When CsNa5As2 (space group P3m1, trigonal) is calculated with r2SCAN+rVV10, the density is 2.76 g/cm³, the energy above competing phases is 36 meV/atom and the cohesive energy is 2.07 eV/atom.

When Na5GaO4 (space group Pmmn) is calculated with r2SCAN meta-GGA, the density is 2.96 g/cm³, the energy above competing phases is -1 meV/atom and the cohesive energy is 3.66 eV/atom. In experiments on Na5GaO4 (orthorhombic, Pbca), the density is 3.04 g/cm³.

We ran r2SCAN meta-GGA on Na2CoN (space group P4/mmm, tetragonal) and found that its density is 2.39 g/cm³, its energy above competing phases is -40 meV/atom and its cohesive energy is 3.03 eV/atom.

We ran r2SCAN meta-GGA on SrZrO3 (space group Cmcm, orthorhombic) and found that its density is 5.41 g/cm³, its energy above competing phases is 7 meV/atom and its cohesive energy is 6.79 eV/atom. When SrZrO3 (Pnma) is measured, the density is 5.48 g/cm³.

We ran r2SCAN meta-GGA on ZnMnS2 (space group P-4m2, tetragonal) and found that its density is 3.75 g/cm³, its energy above competing phases is 5 meV/atom and its cohesive energy is 3.70 eV/atom.

When ReH3CO3 (space group Pmn21, orthorhombic) is calculated with r2SCAN+rVV10, the density is 4.31 g/cm³, the energy above competing phases is 266 meV/atom and the cohesive energy is 4.72 eV/atom.

We ran r2SCAN+U on Sr2ScMoO6 (space group P-1, triclinic) and found that its density is 5.30 g/cm³ and its energy above competing phases is -38 meV/atom.

We ran r2SCAN meta-GGA on VO (space group Pm-3m, cubic) and found that its density is 5.62 g/cm³, its cohesive energy is 5.95 eV/atom and its states at Fermi level is 0.49 per eV per atom. As measured, VO (Fm-3m) has a density of 5.55 g/cm³ (298 K) and a cohesive energy of 1195 kJ/mol (heats of formation).